DFT results

* amorphous InGaZnO4 with a low mass density of 5.24 g cm⁻³, Zn atom (bonded to 3 O; to 4 O without the defect; 2.66 Å from the defect) at an O vacancy (charge 0; the missing O was bonded to 1 In and 3 Zn; nearest metals Zn at 1.8 Å, In at 1.9 Å, Zn at 2.3 Å and Zn at 2.7 Å): r²SCAN (remark: such values missed their lab check; a learned potential made the glass) quadrupole coupling C_Q of ⁶⁷Zn 60.0 MHz, field-gradient asymmetry η 0.26